Calculated properties

Task: estimate the PBE+D3(BJ) result for ordered AlSe0.5S0.5 in P-6m2, hexagonal ((0001) biaxial strain, ε = +0.8%) (remark: without LO-TO splitting).
Answer: top zone-centre optical mode 478 cm^-1